{"compound": "LaNi3PtGa6", "space_group": "Amm2", "method": "DFT (r2SCAN)", "atomic volume [A^3/atom]": 15.6}
{"compound": "Nb2O5", "space_group": "C2/m", "lab value": "Nb2O5 (phase not stated): electron mass = 3 m_e (density-of-states)", "method": "hybrid DFT (HSE06)", "remark": "doubtful: a label or description may not fit the structure that was computed", "electron effective mass [m_e]": 0.73}
{"compound": "VCd12", "space_group": "Im-3, No. 204", "method": "AM05", "magnetic moment per atom [Bohr magnetons per atom]": 0.21}
{"compound": "TaV7", "space_group": "I4/mmm", "system": "at 8 GPa", "method": "hybrid DFT (HSE06)", "D(E) averaged from about 0.2 eV below to about 0.2 eV above EF [states/eV per atom]": 1.206}
{"compound": "Ta4RhNi", "space_group": "I422", "system": "on the lattice of Ta4RhSn", "method": "HSE12s", "D(E) averaged from about 0.2 eV below to about 0.2 eV above EF [states/eV per atom]": 0.748}
{"compound": "NaBa2O6At", "space_group": "Fm-3m, No. 225", "system": "ε_[001] = -1.2%, uniaxial", "method": "DFT (PBEsol)", "atomic volume [A^3/atom]": 15.0}
{"compound": "Mg3Mn3Se2Te4", "space_group": "P3m1, No. 156", "method": "PBEsol+U+SOC", "magnetic moment per atom [Bohr magnetons per atom]": 1.25}
{"compound": "Ba2CuPd3Zn4", "space_group": "C222", "method": "hybrid DFT (HSE06)", "atomic volume [A^3/atom]": 21.6}